Simulation summary

Q: What does HSE06 give for the As_Al substitutional defect near the Al₂O₃/In₀.₅Ga₀.₅As(001) interface (cation-terminated In₀.₅Ga₀.₅As face) (5.8 Å into the amorphous Al2O3 from interface 1, the upper cation-terminated (001) face of In0.5Ga0.5As against Al2O3, at a site bonded to 5 O) (remark: one site in one model; shallow levels aren't counted; includes a wider rearrangement of the stack)?
A: The stable charge across the gap of In0.5Ga0.5As is 0.00 e.